Relaxed structures from a DFT study of these cases:
- an O vacancy with 2 La in place of 2 Hf beside it near the interface of monoclinic HfO2(001) on amorphous SiO2
- an O vacancy near the interface of monoclinic HfO2(001) on amorphous SiO2

They can include metastable forms and reference structures, such as a clean host or a free molecule. Learned potentials proposed many of the starting structures, and made any amorphous part.

A periodic cell (Hf48La2O177Si39, charge -2), relaxed in HSE06:
266
Lattice="11.4649 0 0 0.1224 11.5557 0 0 0 26.6217" pbc="T T T"
O 0.508 4.063 0.019
O 10.477 1.814 0.077
O 2.845 8.629 0.068
O 7.912 8.83 0.089
O 3.431 11.306 0.061
O 1.15 6.709 0.173
O 6.139 4.143 0.285
O 2.752 2.28 0.493
O 9.6 5.264 0.485
O 0.553 9.281 0.495
O 7.419 0.221 0.619
O 5.421 6.998 0.724
Hf 5.643 11.387 0.718
Hf 3.516 6.763 0.933
Hf 9.966 8.986 0.97
Hf 0.758 2.196 1.205
Hf 7.738 4.45 1.238
Hf 9.096 0.754 1.399
Hf 4.713 3.18 1.398
Hf 2.38 10.076 1.543
Hf 0.102 5.555 1.568
O 1.168 0.283 1.747
O 3.587 4.878 1.713
Hf 6.793 7.952 1.665
O 8.287 2.644 1.78
O 5.828 9.688 1.858
O 10.595 7.317 1.967
O 5.446 1.411 2.338
O 7.714 6.128 2.434
O 10.106 10.646 2.378
O 0.883 3.74 2.508
O 3.259 8.319 2.532
O 10.792 1.702 2.701
O 8.59 8.626 2.693
O 3.852 10.935 2.729
O 6.277 3.971 2.798
O 1.649 6.237 2.782
O 3.532 2.828 3.208
O 10.296 5.076 3.18
O 8.133 0.52 3.27
O 1.238 9.711 3.256
O 5.862 7.543 3.463
Hf 0.302 11.523 3.649
Hf 7.126 2.25 3.682
Hf 2.583 4.585 3.683
Hf 9.466 6.929 3.7
Hf 4.805 9.31 3.733
Hf 3.945 1.016 4.024
Hf 10.832 3.309 4.136
Hf 1.741 7.891 4.127
Hf 8.637 10.252 4.102
Hf 6.29 5.646 4.167
O 1.912 0.753 4.363
O 4.295 5.349 4.428
O 6.623 10.002 4.406
O 8.831 3.001 4.462
O 11.197 7.524 4.525
O 5.843 1.277 4.996
O 10.528 10.51 5.031
O 1.283 3.596 5.057
O 8.194 5.893 5.084
O 3.616 8.218 5.124
O 11.127 1.423 5.295
O 8.927 8.341 5.339
O 4.343 10.687 5.303
O 6.593 3.736 5.353
O 2.047 6.034 5.366
O 3.574 1.976 5.882
O 10.464 4.349 5.885
O 1.333 8.893 5.913
O 8.254 11.214 5.914
O 5.924 6.525 6.011
Hf 1.564 1.661 6.274
Hf 8.461 3.995 6.341
Hf 10.816 8.571 6.344
Hf 6.246 10.898 6.28
Hf 3.897 6.298 6.355
Hf 9.88 0.358 6.729
Hf 5.309 2.701 6.703
Hf 3.063 9.617 6.747
Hf 0.737 5.007 6.764
Hf 7.67 7.285 6.786
O 6.637 9.031 7.008
O 2.067 11.364 6.984
O 8.927 2.167 7.069
O 4.34 4.479 7.086
O 11.297 6.808 7.181
O 6.172 0.981 7.602
O 1.617 3.283 7.653
O 8.541 5.585 7.734
O 3.949 7.882 7.721
O 10.863 10.204 7.651
O 0.074 1.203 7.892
O 4.754 10.457 7.871
O 7.004 3.562 7.972
O 2.416 5.834 8.012
O 9.323 8.124 8.003
O 8.828 0.027 8.512
O 4.298 2.408 8.498
O 11.071 4.631 8.479
O 2.025 9.269 8.542
O 6.619 6.952 8.63
Hf 7.915 1.83 8.921
Hf 5.607 8.719 8.884
Hf 1.03 11.062 8.936
Hf 3.316 4.15 8.964
Hf 10.191 6.435 9.038
Hf 4.684 0.556 9.24
Hf 0.166 2.829 9.309
Hf 2.45 7.471 9.448
Hf 9.372 9.764 9.401
O 2.676 0.306 9.511
Hf 7.076 5.133 9.466
O 7.326 9.476 9.571
O 9.648 2.364 9.771
O 5.047 4.856 9.843
O 0.484 6.982 9.876
O 6.58 0.795 10.186
O 2.079 3.097 10.218
O 11.268 9.982 10.24
O 8.897 5.492 10.392
O 4.407 7.677 10.351
O 5.048 10.174 10.43
O 0.454 0.999 10.531
O 7.265 3.237 10.54
O 2.792 5.56 10.669
O 9.625 7.936 10.717
O 4.311 1.56 11.018
O 11.394 4.01 10.97
O 2.086 8.576 11.147
O 8.826 10.766 11.134
Hf 2.3 1.214 11.445
O 6.662 6.021 11.51
Hf 6.913 10.331 11.461
Hf 4.68 5.853 11.642
Hf 0.098 8.165 11.684
Hf 6.097 2.129 11.813
La 9.309 3.562 11.832
Hf 3.838 9.375 11.884
Hf 1.475 4.593 12.043
O 2.826 10.981 12.017
O 7.215 8.602 12.23
Hf 8.364 7.025 12.315
La 10.612 11.482 12.279
O 5.002 3.842 12.524
O 1.392 6.697 12.74
O 6.633 0.376 12.76
O 2.512 2.933 12.757
O 3.99 7.553 12.947
O 11.152 9.541 12.947
O 10.441 6.891 12.97
O 5.186 10.279 13.182
O 1.02 0.859 13.282
O 7.495 2.677 13.284
O 11.437 4.461 13.428
O 8.874 5.128 13.41
O 3.254 5.28 13.403
Si 3.929 3.104 13.531
O 4.673 1.591 13.554
Si 2.727 6.795 13.645
Si 10.358 5.553 13.931
Si 5.421 0.124 14.009
Si 8.247 1.597 14.284
O 1.968 9.987 14.322
O 8.311 7.408 14.354
Si 1.294 11.485 14.558
O 6.737 0.729 15.064
O 3.691 3.346 15.084
O 2.42 7.481 15.092
O 11.237 11.245 15.155
O 4.705 11.302 15.397
O 10.55 5.493 15.546
Si 1.954 8.956 15.579
O 2.093 0.532 15.747
O 9.314 9.41 15.72
Si 8.502 7.984 15.797
O 8.282 2.281 15.866
Si 10.721 10.055 16.144
O 0.454 8.953 16.189
Si 6.896 1.688 16.441
Si 3.452 11.212 16.36
Si 4.341 3.579 16.511
O 7.045 8.14 16.471
O 5.749 2.8 16.615
O 4.503 5.176 16.65
O 2.969 9.672 16.632
O 9.264 7.114 16.979
Si 10.406 5.988 17.068
O 0.36 6.616 17.523
O 3.314 3.026 17.626
O 4.753 7.684 17.556
O 10.508 10.696 17.609
O 3.665 0.365 17.772
O 6.969 0.865 17.817
Si 6.204 8.375 17.794
Si 4.276 6.177 17.886
O 6.221 9.962 18
O 10.118 4.872 18.262
O 2.759 6.158 18.371
Si 3.1 1.689 18.498
O 1.534 1.498 18.826
Si 1.285 6.553 18.829
Si 6.949 11.146 18.804
O 5.207 5.588 19.066
Si 10.076 10.792 19.148
O 6.75 7.715 19.189
O 8.457 10.788 19.312
O 1.341 7.973 19.568
O 10.62 0.58 19.746
Si 10.801 4.552 19.725
O 3.999 1.848 19.826
O 0.67 5.458 19.843
Si 0.412 1.561 19.989
O 11.238 3.029 19.962
Si 6.224 6.417 19.991
O 10.722 9.55 19.973
O 5.928 11.395 20.026
O 7.457 5.462 20.339
Si 0.716 9.094 20.511
O 1.778 10.324 20.522
Si 4.823 0.857 20.795
O 9.845 4.89 20.989
O 1.179 1.157 21.385
O 5.411 6.785 21.357
O 5.904 1.738 21.595
Si 8.375 5.053 21.596
O 3.665 0.097 21.674
Si 2.18 11.369 21.707
O 5.246 4.197 21.97
O 0.571 8.56 22.034
O 7.784 3.652 22.216
Si 6.286 3.045 22.431
Si 5.014 5.71 22.502
O 8.311 6.264 22.688
O 3.525 5.82 23.052
O 1.695 10.663 23.103
Si 0.729 9.364 23.428
O 5.986 5.894 23.775
O 10.739 9.806 23.938
O 6.077 2.538 23.958
Si 7.377 6.654 23.973
O 7.085 8.206 24.237
O 10.115 0.689 24.314
O 1.674 4.699 24.322
O 11.236 2.964 24.385
Si 3.188 5.19 24.523
O 8.248 10.429 24.488
O 3.528 1.442 24.576
O 1.305 8.402 24.581
O 10.665 5.466 24.726
Si 9.777 10.763 24.798
Si 4.791 2.453 24.917
O 4.105 3.902 24.892
Si 0.31 4.346 25.041
Si 11.084 1.598 25.188
O 8.109 6.037 25.276
Si 7.241 9.437 25.301
O 1.119 1.054 25.638
O 3.421 6.242 25.66
O 5.907 10.21 25.705
Si 9.652 6.192 25.753
Si 2.754 1.083 25.963
O 10.113 7.695 25.979
Si 1.349 8.195 26.182
O 5.178 1.832 26.375
O 9.949 10.746 26.407
